Task: estimate the DD-PBE0 on HSE06 geometries result for As on N's site next to interstitial F in wurtzite GaN (P63mc) (charge 0, spin 1/2, about Cs symmetry, nucleus: Ga with 4 N at 1.93 to 1.95 Å, 4.5 Å from the atom with the most spin, mean of 2 alike) (remark: this charge is never the stable one; rough, as it's sensitive to the k-mesh; the isotropic part lacks core polarization).
Answer: Fermi contact term for ⁶⁹Ga -8.19 MHz and axial hyperfine coupling constant b of ⁶⁹Ga (with A∥ = a + 2b) 2.08 MHz

Task: estimate the PBEsol on HSE06 geometries result for C on O's site next to C on O's site in beta-Ga2O3 (C2/m) (charge +1, spin 1/2, on the O site with 3 Ga at a mean 1.91 Å and the O site with 3 Ga at a mean 1.91 Å, about Ci symmetry, nucleus: Ga with 5 O at 1.94 to 2.11 Å and 1 C at 2.13 Å, 2.13 Å from the atom with the most spin, mean of 2 alike) (remark: the isotropic part lacks core polarization).
Answer: Fermi contact term for ⁶⁹Ga 618 MHz and axial hyperfine coupling constant b of ⁶⁹Ga (with A∥ = a + 2b) 23.1 MHz

Q: What does HSE06 hybrid DFT give for a defect pair of Be replacing Ga and a vacancy on the As sublattice (BeGa–VAs) in GaAs (charge +1, spin 1/2, about Cs symmetry, nucleus: Ga with 4 As at 2.45 to 2.48 Å, 4.04 Å from the atom with the most spin, mean of 2 alike) (remark: this charge is never the stable one; the isotropic part lacks core polarization)?
A: The Fermi contact term for ⁶⁹Ga is 60.3 MHz and the axial hyperfine coupling constant b of ⁶⁹Ga (with A∥ = a + 2b) is 4.34 MHz.